Y2Pd6Sb3 (P-62m); optB86b-vdW; density of states within about 0.4 eV of the Fermi level: 0.441 states/eV per atom
InAlPSb (#156), bismuth-for-antimony substitution (Bi_Sb), 11.1% Bi; PBEsol; density of states within about 0.4 eV of the Fermi level: 0.146 states/eV per atom
W2Mo2GeSi7 (#99), neutral missing molybdenum atom (V_Mo) (next to 10 Si), 48-atom cell; SOGGA; density of states within about 0.4 eV of the Fermi level: 0.171 states/eV per atom
L12 PdCu3 (Pm-3m), In substituting for Cu, 1 in 24; HSE06; density of states within about 0.4 eV of the Fermi level: 0.193 states/eV per atom
SrW4O12 (#229), neutral missing oxygen atom (V_O), 34-atom cell; r²SCAN (remark: doubtful); density of states within about 0.4 eV of the Fermi level: 0.226 states/eV per atom
MgRh2Bi4 (R-3m); r²SCAN; density of states within about 0.4 eV of the Fermi level: 0.501 states/eV per atom
CaMg6Cu6 (#12), neutral missing copper atom (V_Cu) (site 2 of 2), 26-atom cell; LDA; density of states within about 0.4 eV of the Fermi level: 0.425 states/eV per atom
Hf3MoC2Si2 (P3m1), neutral C vacancy (next to 3 Hf and 3 Mo), 32-atom cell; r²SCAN; density of states within about 0.4 eV of the Fermi level: 0.336 states/eV per atom
Zr3Nb2MoN6 (#187), neutral missing molybdenum atom (V_Mo), 48-atom cell; HSE06; density of states within about 0.4 eV of the Fermi level: 0.333 states/eV per atom
Nb3Hf3GeSi2 (#189); optPBE-vdW; density of states within about 0.4 eV of the Fermi level: 0.577 states/eV per atom
Co3Se4 (#141), phosphorus-for-selenium substitution (P_Se), 1 in 16; PBEsol; density of states within about 0.4 eV of the Fermi level: 0.666 states/eV per atom
H-phase Ti2AlC; r²SCAN+rVV10; density of states within about 0.4 eV of the Fermi level: 0.359 states/eV per atom
TlTe (#15), indium-for-thallium substitution (In_Tl), 1 in 16; PBEsol (remark: doubtful); density of states within about 0.4 eV of the Fermi level: 0.270 states/eV per atom
Nb2TiSiC4 (#156), tantalum-for-niobium substitution (Ta_Nb) (site 2 of 2), 1 in 8; WC; density of states within about 0.4 eV of the Fermi level: 0.453 states/eV per atom
Hf3ZrC4 (#221); r²SCAN (remark: doubtful: the k-mesh, or the interpolation on it, may be too coarse); density of states within about 0.4 eV of the Fermi level: 0.097 states/eV per atom
Mo2Ru3Ni3 (#187), silver-for-ruthenium substitution (Ag_Ru), 1 in 9; LDA; density of states within about 0.4 eV of the Fermi level: 0.836 states/eV per atom
TaTi5C4Si2 (P-3m1), neutral Ta vacancy, 48-atom cell; HISS; density of states within about 0.4 eV of the Fermi level: 0.241 states/eV per atom
Zr2InAl (#123), silicon-for-aluminum substitution (Si_Al), 1 in 8; LDA; density of states within about 0.4 eV of the Fermi level: 0.664 states/eV per atom
Sc6GeSe2S3 (#12), neutral missing selenium atom (V_Se), 36-atom cell; r²SCAN+SOC; density of states within about 0.4 eV of the Fermi level: 0.456 states/eV per atom
NbAu2Ag (#8), neutral missing niobium atom (V_Nb), 36-atom cell; r²SCAN; density of states within about 0.4 eV of the Fermi level: 0.520 states/eV per atom
Mg5RhCu4 (#123), neutral missing copper atom (V_Cu) (14-fold site), 40-atom cell; vdW-DF2; density of states within about 0.4 eV of the Fermi level: 0.330 states/eV per atom
V4AuC3 (P63/mmc), Ga substituting for Au, 25% Ga; r²SCAN+SOC; density of states within about 0.4 eV of the Fermi level: 0.518 states/eV per atom
ScZrGa4 (#216), tungsten-for-zirconium substitution (W_Zr), 1 in 4; r²SCAN; density of states within about 0.4 eV of the Fermi level: 0.342 states/eV per atom
Hf2Pd2Te7Cl (#12), close pair; optB88-vdW; density of states within about 0.4 eV of the Fermi level: 0.427 states/eV per atom
Ti3AuN2 (#194); r²SCAN; density of states within about 0.4 eV of the Fermi level: 0.543 states/eV per atom
Ti3AlC (#221), zinc-for-titanium substitution (Zn_Ti), 1 in 24; HSE06; density of states within about 0.4 eV of the Fermi level: 0.431 states/eV per atom
ZrTiTa2Si8 (#25), hafnium-for-tantalum substitution (Hf_Ta) (site 2 of 2), 1 in 8; r²SCAN; density of states within about 0.4 eV of the Fermi level: 0.365 states/eV per atom
AlB2-type NbB2 (#191), erbium-for-niobium substitution (Er_Nb), 1 in 8; r²SCAN; density of states within about 0.4 eV of the Fermi level: 0.332 states/eV per atom; spin polarisation near the Fermi level: -11.97 %; net spin moment of the cell: 2.509 μB; largest spin moment on one atom: 2.795 μB
Nb2CSb (#166), neutral missing antimony atom (V_Sb), 28-atom cell; PBEsol; density of states within about 0.4 eV of the Fermi level: 0.698 states/eV per atom
YCu4Al2 (#139), gold-for-copper substitution (Au_Cu), 1 in 16; PBEsol; density of states within about 0.4 eV of the Fermi level: 0.361 states/eV per atom
Ca3LaTi4O12 (Pm); N12; density of states within about 0.4 eV of the Fermi level: 0.230 states/eV per atom
Ru3Ge (#194); PBEsol (remark: doubtful: the average over energy may be far from the value at the Fermi level itself, and can even change the other way); density of states within about 0.4 eV of the Fermi level: 1.300 states/eV per atom